Calculated properties

Q: What does PBE0-D3(BJ)/SMD//B3LYP-D4 give for the aqueous cleavage of the Si-O bond of SiH2(OSiH3)-OSiH3 (a cluster model of hydrogen silsesquioxane) by F⁻ (3 further explicit waters, etchant at 1 mol/L, associative path) (remark: this method missed its lab check; the change with temperature is unreliable; rough, as its top isn't a saddle)?
A: The decadic logarithm of the Eyring–Polanyi rate per bond in s⁻¹ at 80 °C with etchant at 1 mol dm⁻³ is -6.7.

Q: What does PBE0-D3(BJ)/SMD//B3LYP-D4 give for the rupture of the Si–N linkage upon NH2O⁻ attack on Si(NHSiH3)3–NH2 (a molecular model of silicon nitride) in aqueous media (3 extra explicit H2O, [etchant] = 1 M, associative pathway) (remark: this method missed its lab check; the change with temperature is unreliable; a lower path may exist; ωB97M-V's Si-N barriers are far below those from measured etch rates)?
A: The decadic logarithm of the Eyring–Polanyi rate per bond in s⁻¹ at 80 °C with etchant at 1 mol dm⁻³ is 0.2.

Q: What does ωB97M-V/C-PCM//B3LYP-D4 give for the rupture of the Si–N linkage upon OH⁻ attack on Si(NH2)2F–NHSiH3 (a molecular model of silicon nitride) in aqueous media (no further explicit waters, etchant at 1 mol/L, associative path) (remark: this method missed its lab check; the change with temperature is unreliable; with so few waters the separated reactants lie too high, so the etchant seems too reactive; ωB97M-V's Si-N barriers are far below those from measured etch rates)?
A: The decadic logarithm of the Eyring–Polanyi rate per bond in s⁻¹ at 80 °C with etchant at 1 mol dm⁻³ is 2.2.

Q: What does r²SCAN-D4/SMD//B3LYP-D4 give for the aqueous cleavage of the Si-N bond of SiH(OH)2-NHSiH3 (a cluster model of silicon nitride) by F⁻ (3 further explicit waters, etchant at 1 mol/L, associative path) (remark: this method missed its lab check; the change with temperature is unreliable; ωB97M-V's Si-N barriers are far below those from measured etch rates)?
A: The decadic logarithm of the Eyring–Polanyi rate per bond in s⁻¹ at 80 °C with etchant at 1 mol dm⁻³ is 4.1.

Q: What does ωB97M-V/C-PCM//B3LYP-D4 give for bond-breaking attack by aqueous F⁻, with NH4⁺ present, on the Si–O bond of the low-k SiOCH model cluster Si(OSiH3)2(CH3)–OSiH3 (explicit solvation by 3 extra waters, 1 molar etchant in preassociated form, associative channel) (remark: this method missed its lab check; the change with temperature is unreliable)?
A: The log10(k_Eyring/s⁻¹) per bond at 80 °C with 1 mol/L pre-associated etchant is -0.9.

Task: estimate the LC-ωPBE-D3(BJ)/SMD//B3LYP-D4 result for the reaction in which aqueous F⁻ cleaves the Si-H bond of SiH3-H (3 extra explicit H2O, [etchant] = 1 M, associative pathway) (remark: this method missed its lab check; the change with temperature is unreliable).
Answer: decadic logarithm of the Eyring–Polanyi rate per bond in s⁻¹ at 80 °C with etchant at 1 mol dm⁻³ -5.0

Q: What does r²SCAN-D4/SMD//B3LYP-D4 give for the aqueous cleavage of the Si-O bond of SiH3-OH by F⁻ (3 further explicit waters, etchant at 1 mol/L, associative path) (remark: this method missed its lab check; the change with temperature is unreliable; rough, as its top isn't a saddle)?
A: The decadic logarithm of the Eyring–Polanyi rate per bond in s⁻¹ at 80 °C with etchant at 1 mol dm⁻³ is 0.2.

Task: estimate the LC-ωPBE-D3(BJ)/SMD//B3LYP-D4 result for the aqueous oxidation of the Si-H bond of Si(OSiH3)3-H (a cluster model of silicon's native oxide) by H2O2 (3 further explicit waters, etchant at 1 mol/L, multistep oxidation) (remark: this method missed its lab check; the change with temperature is unreliable).
Answer: decadic logarithm of the Eyring–Polanyi rate per bond in s⁻¹ at 80 °C with etchant at 1 mol dm⁻³ -10.1

Q: What does DLPNO-CCSD(T)/CBS//B3LYP-D4 plus ωB97M-V/SMD solvation give for cleavage of the Si–C bond in Si(CH3)3-CH3, a molecular model of low-k organosilicate glass, by the F⁻ ion in water (microsolvated by 3 additional H2O, c(etchant) = 1 mol/L, direct path without an adduct) (remark: this method missed its lab check; the change with temperature is unreliable; B3LYP-D4 and ωB97M-V disagree, so the saddle may be misplaced)?
A: The decadic logarithm of the Eyring–Polanyi rate per bond in s⁻¹ at 80 °C with etchant at 1 mol dm⁻³ is -18.6.

Task: estimate the LC-ωPBE-D3(BJ)/SMD//B3LYP-D4 result for wet-chemical Si-H bond oxidation by aqueous PAA (peracetic acid) in a Si(SiH3)2F-H cluster representing silicon (reactants plus 3 explicit H2O, etchant conc. 1 M, multistep oxidative route) (remark: this method missed its lab check; the change with temperature is unreliable).
Answer: decadic logarithm of the Eyring–Polanyi rate per bond in s⁻¹ at 80 °C with etchant at 1 mol dm⁻³ -3.8

Task: estimate the PBE0-D3(BJ)/SMD//B3LYP-D4 result for silicon–bromine bond cleavage by HF in aqueous media on a halogen-etched silicon surface modeled as a SiH2(SiH3)–Br cluster (3 extra explicit H2O, [etchant] = 1 M, associative pathway) (remark: this method missed its lab check; the change with temperature is unreliable; rough, as its top isn't a saddle).
Answer: decadic logarithm of the Eyring–Polanyi rate per bond in s⁻¹ at 80 °C with etchant at 1 mol dm⁻³ 6.1

Q: What does LC-ωPBE-D3(BJ)/SMD//B3LYP-D4 give for the aqueous cleavage of the Si-H bond of Si(SiH3)F2-H (a cluster model of silicon) by HF (3 further explicit waters, etchant at 1 mol/L, associative path) (remark: this method missed its lab check; the change with temperature is unreliable)?
A: The decadic logarithm of the Eyring–Polanyi rate per bond in s⁻¹ at 80 °C with etchant at 1 mol dm⁻³ is 3.3.